DFT results

At the a calculation of effective masses (r2SCAN on HSE06's structure, without spin-orbit coupling) level, Ba2ZnWO6 (Fm-3m) shows a smallest principal effective mass of holes of 1.06 m_e, a hole effective mass in the heaviest direction of 1.06 m_e, a splitting between the top two valence bands at the VBM of 0.33 eV, a minimum energy separation to the next conduction band for states near the CBM of 0.69 eV, a smallest energy separation to the next band among states near the valence band maximum of 0.00 eV and a r2SCAN mean effective mass m* of the heavier carrier type of 1.58 m_e. At the a calculation of effective masses (r2SCAN on HSE06's structure, without spin-orbit coupling) level, CaGa2N2 (R-3m) shows a smallest principal effective mass of holes of 0.16 m_e, a hole effective mass in the heaviest direction of 1.67 m_e, a splitting between the top two valence bands at the VBM of 1.16 eV, a minimum energy separation to the next conduction band for states near the CBM of 2.01 eV and a smallest energy separation to the next band among states near the valence band maximum of 1.06 eV. According to a calculation of effective masses (r2SCAN on HSE06's structure, without spin-orbit coupling), TlCdBO3 (P213) has a smallest principal effective mass of holes of 3.80 m_e, a hole effective mass in the heaviest direction of 3.80 m_e, a splitting between the top two valence bands at the VBM of 0.24 eV, a minimum energy separation to the next conduction band for states near the CBM of 0.00 eV, a smallest energy separation to the next band among states near the valence band maximum of 0.00 eV and an energy of the lowest opposite-spin conduction state above the conduction band minimum of 0.00 eV. At the a calculation of effective masses (r2SCAN on HSE06's structure, without spin-orbit coupling) level, Cd2ScSbO6 (R3) shows a smallest principal effective mass of holes of 3.04 m_e, a hole effective mass in the heaviest direction of 6.85 m_e, a splitting between the top two valence bands at the VBM of 0.11 eV, a minimum energy separation to the next conduction band for states near the CBM of 2.84 eV and a smallest energy separation to the next band among states near the valence band maximum of 0.00 eV.